single Ga atom on freestanding 1H-WSe$_{2}$ monolayer with two adjacent Se column vacancies (four Se atoms missing) by r2SCAN+rVV10 (remark: this method missed its lab check) → binding energy (at its deepest site, against the free atom, positive if bound) 2.70 eV, energy relative to the free atom (at the transition state for passing through) -2.01 eV, energy relative to bulk Ga (at its deepest site) 0.33 eV, energy relative to bulk Ga (at the transition state for passing through) 1.02 eV, energy relative to an adatom on the pristine sheet (at its deepest site) -1.77 eV, energy relative to an adatom on the pristine sheet (at the transition state for passing through) -1.08 eV
Ru (P63/mmc), B-C pair (interstitial B and interstitial C), 96-site supercell, 2.74 Å apart, sharing 2 host neighbours, B beside 6 Ru, C beside 6 Ru by r²SCAN (remark: not checked against measurements; may not be converged with the cell's size) → binding energy (positive if they attract) -0.232 eV
Cu (Fm$\bar{3}$m, no. 225), Ni_Cu-C_i pair, 108-atom host supercell by r²SCAN (remark: not checked against measurements) → binding energy (of the most stable configuration found, positive if they attract) 0.527 eV
individual Nb atom on a free-standing 1H-MoSe$_{2}$ monolayer in which O occupies one Se site of the upper Se plane by r2SCAN+rVV10 (remark: this method missed its lab check; at its deepest site the atom has taken the place of one Mo, which it pushed off; a lower state that displaces an atom of the sheet isn't counted) → binding energy (at its deepest site, against the free atom, positive if bound) 3.73 eV, energy relative to bulk Nb (at its deepest site) 3.04 eV, energy relative to an adatom on the pristine sheet (at its deepest site) -1.53 eV
Cs single atom on defective free-standing 1H-MoTe$_{2}$ monolayer with one missing Mo atom by RPBE on r2SCAN+rVV10 geometries (remark: the same calculation in r2SCAN+rVV10 missed its lab check) → binding energy (at its deepest site, against the free atom, positive if bound) 1.98 eV, energy relative to the free atom (at the transition state for passing through) 2.42 eV, energy relative to an adatom on the pristine sheet (at its deepest site) -1.03 eV, energy relative to an adatom on the pristine sheet (at the transition state for passing through) 3.37 eV
RuAl (Pm$\bar{3}$m, no. 221), Ti_Al-C_i pair, CsCl-type structure, 108-site supercell by PBEsol on rescaled r2SCAN geometries (remark: not checked against measurements) → binding energy (of the most stable configuration found, positive if they attract) 0.083 eV
individual Sr atom on a free-standing 1H-MoTe$_{2}$ monolayer in which O occupies one Te site of the upper Te plane by r2SCAN+rVV10 (remark: this method missed its lab check) → binding energy (at its deepest site, against the free atom, positive if bound) 3.15 eV, energy relative to the free atom (at the transition state for passing through) 0.56 eV, energy relative to bulk Sr (at its deepest site) -1.17 eV, energy relative to bulk Sr (at the transition state for passing through) 2.54 eV, energy relative to an adatom on the pristine sheet (at its deepest site) -1.73 eV, energy relative to an adatom on the pristine sheet (at the transition state for passing through) 1.99 eV
single In atom on unsupported pristine trigonal-prismatic (1H) monolayer MoS$_{2}$ at 2% equibiaxial tensile strain by HSE06+rVV10 on r2SCAN+rVV10 geometries (remark: the same calculation in r2SCAN+rVV10 missed its lab check) → binding energy (at its deepest site, against the free atom, positive if bound) 1.84 eV, energy relative to the free atom (at the transition state for passing through) 3.26 eV
one Se atom on free-standing graphene with a single C vacancy whose 3 rim atoms are replaced by N by r2SCAN+rVV10 (remark: barely checked against measurements) → binding energy (at its deepest site, against the free atom, positive if bound) 1.66 eV
one N atom on free-standing graphene with a six-carbon vacancy (one hexagon) functionalized with 6 H atoms, one per rim carbon by HSE06-D3(BJ) on r2SCAN+rVV10 geometries (remark: barely checked against measurements; a lower state that displaces an atom of the sheet isn't counted) → binding energy (at its deepest site, against the free atom, positive if bound) 1.30 eV, energy relative to ½ N2 (at its deepest site) 3.57 eV, energy relative to an adatom on the pristine sheet (at its deepest site) -0.89 eV
one Sc atom on free-standing monolayer 1H-WS2 with O in place of one S of the upper face by RPBE on r2SCAN+rVV10 geometries (remark: the same calculation in r2SCAN+rVV10 missed its lab check) → binding energy (at its deepest site, against the free atom, positive if bound) 2.24 eV, energy relative to the free atom (at the transition state for passing through) 2.41 eV, energy relative to an adatom on the pristine sheet (at its deepest site) -1.06 eV, energy relative to an adatom on the pristine sheet (at the transition state for passing through) 3.59 eV
single Cs atom on freestanding 1T-PtS$_{2}$ monolayer with two S vacancies at nearest sites on opposite faces by r2SCAN+rVV10 (remark: this method missed its lab check; the empty opening is metastable) → binding energy (at its deepest site, against the free atom, positive if bound) 3.70 eV, energy relative to the free atom (at the transition state for passing through) 1.15 eV, energy relative to bulk Cs (at its deepest site) -2.92 eV, energy relative to bulk Cs (at the transition state for passing through) 1.92 eV, energy relative to an adatom on the pristine sheet (at its deepest site) -1.26 eV, energy relative to an adatom on the pristine sheet (at the transition state for passing through) 3.58 eV